Simulation summary

Q: What does HSE06 give for a N interstitial in HfO₄Zr (Pc, #7) (net spin 1 μB at charge -2 and 0 μB at charge -3) (remark: one charge is never the lowest (negative U); the same atoms are lower as another defect; the host also self-traps holes; such energies were too low in their lab check)?
A: The E_em for hole capture at q = -3 (vertical, if radiative) is 1.28 eV and the vertical optical transition energy for hole ionization at q = -2 is 4.43 eV.

Q: What does r2SCAN give for a Zn atom (with a share of the trapped electrons; neighbours O at 1.91, 1.99 and 1.99 Å; nearest metal In at 2.62 Å; 4.74 Å from the defect) at interstitial H (charge -1; as a hydroxyl; nearest metals Zn at 2.3 Å, Zn at 2.5 Å, Zn at 2.7 Å, In at 2.7 Å and In at 2.7 Å) in a-InZnO (In:Zn = 1:3) (remark: not checked against measurements; a learned potential made the glass; it may ionize in a larger cell; metals trap two of the electrons, and in HSE06 such forms are almost never as stable as charge +1; without the cell's charged background, about 0.2 eV higher per unit of positive charge; with the core hole its sign may differ)?
A: The ΔE_B(Zn 1s, initial state) with respect to the pristine-film Zn average is 0.63 eV and the Zn 1s binding energy shift without final-state effects, relative to the same atom in the absence of the defect is 0.47 eV.